We ran r2SCAN+U on CaMnSnO₄ (Pnma, orthorhombic) and found that its largest atomic moment is 4.18 μB, its magnetisation is 0.00 T and its lead of parallel spins over the best other order is -25 meV per magnetic atom.